According to r²SCAN, SSc2SeTe in P2/m, #10 has an effective mass of electrons of 0.41 m_0.
According to LDA, CsTlInNbTe4 in I222 has an effective mass of electrons of 0.84 m_0.
At the r2SCAN+rVV10 level, La<sub>2</sub>ZnPdO<sub>6</sub> in R-3, rhombohedral shows an effective mass of electrons of 1.42 m_0.
According to TASK, Mg<sub>3</sub>ZnSTe<sub>3</sub> in R3m, rhombohedral has an effective mass of electrons of 0.22 m_0.
According to r²SCAN, TiSn3C4 in R3m has an effective mass of electrons of 0.76 m_0.
At the LDA level, LuScSe<sub>2</sub>O<sub>6</sub>F<sub>2</sub> in Pm, monoclinic shows an effective mass of electrons of 1.93 m_0.
According to r2SCAN+D3(BJ), In3AlP3Sb in R3m has an effective mass of electrons of 0.12 m_0.
At the TM level, KCP in Cc, monoclinic shows an effective mass of electrons of 0.78 m_0.
At the vdW-DF-cx level, RbKO in F-43m, cubic shows an effective mass of electrons of 0.39 m_0.
At the PBEsol level, ScInN2 in P4mm shows an effective mass of electrons of 0.29 m_0.
According to PBEsol, GaAl<sub>4</sub>As<sub>2</sub>N<sub>3</sub> in C2, monoclinic has an effective mass of electrons of 0.30 m_0.
According to LDA, Sn<sub>3</sub>Si<sub>5</sub> in I-42m, tetragonal has an effective mass of electrons of 0.26 m_0.
According to TASK, Cd<sub>2</sub>Hg<sub>2</sub>S<sub>3</sub>Se in Pmm2, orthorhombic has an effective mass of electrons of 0.12 m_0.
At the HSE06+D3(BJ) level, PdPtS<sub>4</sub>Cl<sub>4</sub> in P-1, triclinic (remark: doubtful) shows an effective mass of electrons of 0.25 m_0.
At the PBEsol level, PoAlGaTe4 in I-4 shows an effective mass of electrons of 0.20 m_0.
At the PBEsol level, Ge<sub>3</sub>Si in P-4m2, tetragonal (remark: doubtful: the gap is so narrow that the bands may be inverted) shows an effective mass of electrons of 0.10 m_0.